Q: What does r²SCAN with spin–orbit coupling give for trigonal sodium lead chromium chloride (NaPbCrCl$_6$) (#163)?
A: The E$_{MAE}$ is -0.020 meV per magnetic atom.

Task: estimate the r²SCAN with spin–orbit coupling result for Mn3Ga2Al (Cmmm).
Answer: E$_{MAE}$ 0.0028 meV per magnetic atom

Task: estimate the r²SCAN with spin–orbit coupling result for tetragonal La-Co-Cu compound La$_2$CoCu (#123).
Answer: E$_{MAE}$ -0.13 meV per magnetic atom

Q: What does r²SCAN with spin–orbit coupling give for WMnP2 (P63/mmc)?
A: The E$_{MAE}$ is 1.9 meV per magnetic atom.

Task: estimate the r²SCAN with spin–orbit coupling result for NbMnRuAl (F-43m).
Answer: E$_{MAE}$ -0.14 meV per magnetic atom

Task: estimate the r²SCAN with spin–orbit coupling result for monoclinic CrPS$_4$ (#12).
Answer: E$_{MAE}$ 0.017 meV per magnetic atom

Task: estimate the r²SCAN with spin–orbit coupling result for NbV2Rh3 (P4/mmm).
Answer: E$_{MAE}$ 0.036 meV per magnetic atom

Task: estimate the r²SCAN with spin–orbit coupling result for tetragonal vanadium cobalt rhodium germanide (VCoRhGe) (#119).
Answer: E$_{MAE}$ 0.084 meV per magnetic atom and anisotropy field 2.9 T

Task: estimate the r²SCAN with spin–orbit coupling result for CaCo3P2 (C2/m).
Answer: E$_{MAE}$ 0.037 meV per magnetic atom and anisotropy field 1.6 T

Task: estimate the r²SCAN with spin–orbit coupling result for V6GaSn (Pm-3).
Answer: E$_{MAE}$ -0.011 meV per magnetic atom

Q: What does r²SCAN with spin–orbit coupling give for Hf6MoFe5 (Cmmm)?
A: The E$_{MAE}$ is 0.041 meV per magnetic atom.

Q: What does r²SCAN with spin–orbit coupling give for rhombohedral magnesium manganese selenide (MgMnSe$_2$) (#160)?
A: The E$_{MAE}$ is 0.029 meV per magnetic atom.

Q: What does r²SCAN with spin–orbit coupling give for monoclinic potassium iron chromium oxide (KFeCr$_2$O$_8$) (#12)?
A: The E$_{MAE}$ is 0.060 meV per magnetic atom.

Q: What does r²SCAN with spin–orbit coupling give for trigonal strontium calcium vanadium fluoride (SrCaVF$_6$) (#163)?
A: The E$_{MAE}$ is 0.013 meV per magnetic atom.

Q: What does r²SCAN with spin–orbit coupling give for hexagonal tantalum iron boride (TaFeB$_4$) (#191)?
A: The E$_{MAE}$ is 0.13 meV per magnetic atom.

Task: estimate the r²SCAN with spin–orbit coupling result for rhombohedral Y-Zr-Co compound YZr$_2$Co$_9$ (#160).
Answer: E$_{MAE}$ 0.17 meV per magnetic atom